r²SCAN+rVV10 gives Au2 Cu1 Fr1 S2 (space group C2/m, #12) a hole eff. mass (7° from a) of 0.39 m_e, a hole effective mass along b of 0.53 m_e and an effective mass of holes at 7° to the ab-plane normal of 1.7 m_e. r2SCAN predicts that CoAlSi (space group P21/m) has a dip position in the reflection spectrum of 490 nm and a dip reflectance of 38 %. r²SCAN+rVV10 predicts that Ba3 Bi4 Mg2 (space group C2/m, #12) has a valence-band separation Ev1 − Ev2 within the VBM spin channel of 0.02 eV. r²SCAN+U gives In2 Mn3 O8 (space group C2/m, #12) a mass density of 5.85 g/cc. r2SCAN predicts that Bi1 Ga1 O3 (space group Pnma, #62) has a calculated Eg (direct) of 3.61 eV and a calculated energy gap including spin-orbit interaction of 2.66 eV. r2SCAN predicts that Sc3AlO6 (space group R-3) has a stiffness matrix element C15 of 18.2 GPa. r²SCAN+U+rVV10 shifted to the HSE06 gap gives KAg2CrCl6 (space group R3) a long-wavelength refractive index of 1.89, a high-frequency relative permittivity of 3.58, an index of refraction n for 589 nm light of 1.96, a Δn (long-wavelength limit) of 0.015, a birefringence Δn at 589 nm of 0.016 and a reciprocal dispersive power of 16. r2SCAN gives Ca8IrBi2 (space group C2/m) a cell volume per atom of 32.1 A^3/atom. r2SCAN predicts that Hf1 Sn1 Ta1 (space group I4/mmm, #139) has a Vzz(Hf) of -18.4 ×10²¹ V/m², an electric field gradient asymmetry η at the hafnium nucleus of 0.00, a magnitude of the Hf quadrupole coupling constant of 1498 MHz, a position of the highest-frequency peak in the hafnium NQR spectrum of 321 MHz, a Vzz(Ta) of -16.1 ×10²¹ V/m² and an electric field gradient asymmetry η at the tantalum nucleus of 0.08. r2SCAN predicts that BaTeO4 (space group P21/c) has a stiffness matrix element C46 of 3.9 GPa. r²SCAN+rVV10 predicts that Ac1 Ce1 S3 (space group Pnma, #62) has a cell volume per atom of 25.8 A^3/atom. r²SCAN+U gives Fe11 Ga13 O32 (space group P-1, #2) a 300 K effective density of valence-band states NV of 2.7e+20 cm⁻³, a valence-band separation Ev1 − Ev2 within the VBM spin channel of 0.03 eV and a magnitude of the VBM offset between spin channels of 0.06 eV. r²SCAN+rVV10 predicts that C26H20B2Cl2N4O4 (space group P-1) has a Vzz(B) of 3.02 ×10²¹ V/m², an electric field gradient asymmetry η at the boron nucleus of 0.39, a magnitude of the B quadrupole coupling constant of 2.96 MHz, a position of the highest-frequency peak in the boron NQR spectrum of 1.52 MHz, a Vzz(Cl) of 33.6 ×10²¹ V/m² and an electric field gradient asymmetry η at the chlorine nucleus of 0.13. r2SCAN gives Ca2 Cu1 S5 U1 (space group Cmc2_1, #36) an electron mass parallel to the c-axis of 10 m_e, an electron mass parallel to the a-axis of 11 m_e and a me*[010] of 24 m_e. r²SCAN+rVV10 predicts that Ba1 Ce2 S8 Si2 (space group Cc, #9) has a depth of the opposite-spin VBM below the overall VBM of 1.20 eV and a CBM offset between the two spin channels of 0.77 eV. r²SCAN+rVV10 predicts that Rb3Pb2Br5Cl2 (space group I4/mmm) has an electron effective mass mn* (density of states) of 1.0 m_e, a 300 K effective density of conduction-band states NC of 2.6e+19 cm⁻³, a CB1–CB2 separation of 0.00 eV, a valence-band hole effective mass of 0.32 m_e, a valence-band density-of-states effective mass of 0.73 m_e and a 300 K effective density of valence-band states NV of 1.6e+19 cm⁻³. r²SCAN+rVV10 predicts that Rb2InP2S7 (space group C2/m) has a ΔE_hull of 0.0 meV/atom, a cohesive energy of 3.60 eV atom⁻¹ and a mass density of 2.96 g/cc. r2SCAN predicts that La2Ni4Sn3Sb (space group P-4m2) has a Sb 5p PDOS at EF (states/eV/Sb atom) of 0.21. r2SCAN predicts that O7 P2 Ti1 (space group C2/c, #15) has a shortest P–O bond length of 1.51 Å and a shortest Ti–O bond length of 1.94 Å. r2SCAN gives Sc1 Ti1 Zn2 (space group Fm-3m, #225) an average net Bader charge per Sc atom of 1.44 e, an average net Bader charge per Ti atom of 0.97 e and an average net Bader charge per Zn atom of -1.20 e. r²SCAN+U gives Co2 O6 Sb1 Zn1 (space group P1, #1) a magnetic moment of 0.00 μB per atom. r2SCAN gives Au2 Mg1 Sn1 Sr1 (space group I-4m2, #119) a real dielectric function ε1(633 nm) of -7.8 and an ε2 at 633 nm of 20. r2SCAN gives CaMg2Pt2 (space group P4/mbm) a shortest Mg–Pt bond length of 2.70 Å and a shortest Ca–Ca bond length of 2.96 Å. r2SCAN predicts that Ga3 Ti5 V1 (space group P6_3/mcm, #193) has a μ0M of 0.12 T and an electron spin polarisation at εF of -10 %.